First-principles data

| Compound | Space group | Case | Theory | Remark | Result |
|---|---|---|---|---|---|
| reaction Rh(CH3C(O)CHC(CH2)O)(acac)2* → Rh(acac)2* + CH3C(O)CHC(CH2)O* on Si-terminated MnP-type RhSi(011) (axes b < a < c) | - | acac: acetylacetonate | optB88-vdW//rev-vdW-DF2 | this method puts whole depositions too far uphill | reaction energy with each species adsorbed separately -1.36 eV |
| Be substituting for Ga at the 180° domain wall on (10-10) in wurtzite GaN | - | the zigzag inversion boundary IDB*, charge -1, one defect per 99 Å² of wall, wall moving held flat | PBEsol on r2SCAN+rVV10 geometries | not checked against measurements; uncorrected for its images' field, which can attract the wall | domain-wall step barrier through the defect, easier direction 3.131 eV; harder-direction activation barrier for a domain-wall step across the defect 3.247 eV; overall barrier to wall passage through the defect, lower-barrier direction 3.436 eV; Ea for domain-wall motion past the defect (overall, hard direction) 3.436 eV |
| C | Fd-3m | V on C's site, charge -1, 2 unpaired electrons, no free-carrier scattering, 1e20 defects/cm³ | HSE06 (partly with r2SCAN force constants) + T-matrix and Boltzmann transport | the same calculation in r2SCAN missed its lab check on dopants that give free carriers; leaves out scattering by the defect's spin or reorientation; from a small supercell, whose images affect the defect strongly | LTC at room temperature with a 20 nm boundary MFP 62.2 W/(m K); LTC at room temperature with a 100 nm boundary MFP 163 W/(m K); LTC at room temperature with a 1000 nm boundary MFP 306 W/(m K) |
| the gas-phase dissociation PFCl → PF + Cl | - | - | ωB97M-V//ωB97X-D3(BJ) | not checked against measurements | dissociation energy at 0 K 3.60 eV |